DFT results

Compound; Symmetry; Case; Functional; Hole eff. mass (directional harmonic avg.) [m_e]; Energy difference ΔE with respect to the unstrained lattice [meV per atom]; Average in-plane stress (tensile positive) [GPa]
Sc2AlN3; Immm; -3% isotropic strain within the (001) plane; r2SCAN+rVV10; 0.401; 32.84; -17.37